Calculated properties

orthorhombic Co₇Ge₂ (001) (Cmcm); r2SCAN meta-GGA; surface energy: 0.9 J/m²
orthorhombic CaBi₂Se₄ (Imma); r2SCAN meta-GGA; bulk modulus: 41 GPa
triclinic Li₇Ba₆Cu₃MgGe₄Si₂S₂₄ (P1); HSE06 hybrid DFT; calculated least direct gap: 3.27 eV
Ti3W3Re3Pd (P4/mmm); r2SCAN meta-GGA; net moment: 0.0 μB per atom